{"formula": "Au6Cu", "sg": "P4/mmm", "xc": "SevenNet-l3i5 (machine-learned potential)", "lowest optical phonon at the zone centre (negative if imaginary) [cm⁻¹]": 45.82}
{"formula": "Cs2RbMg3H9", "sg": "R-3m", "xc": "MACE-MPA-0 (machine-learned potential)", "remark": "without LO-TO splitting", "highest zone-center phonon frequency [cm-1]": 1249}